Calculated properties

- O vacancy close to the o-Hf0.5Zr0.5O2(100)/a-Al2O3 heterointerface, site in the amorphous Al2O3 film, 5.1 Å off interface 1, CN = 3 (Al): TASK (remark: one site in one model; a nearby site is lower; a lower state of another sort isn't counted; a lower structure may be missing; the same calculation in HSE06 missed its lab check) transition level above valence band of orthorhombic Hf0.5Zr0.5O2 (+2/0) 4.12 eV
- interstitial oxygen close to the interface of o-Hf0.5Zr0.5O2(100) with amorphous SiO2, 0.1 Å into the orthorhombic Hf0.5Zr0.5O2 from interface 1, bonded to 2 Hf + 1 Zr at charge +1, bonded to 1 Hf + 1 Si + 1 Zr at charge -2: HISS (remark: one site in one model; the defect moves or rebonds away from this site; the same calculation in HSE06 missed its lab check) transition level above valence band of orthorhombic Hf0.5Zr0.5O2 (+1/0) 2.35 eV, transition level above valence band of orthorhombic Hf0.5Zr0.5O2 (0/-2) 2.74 eV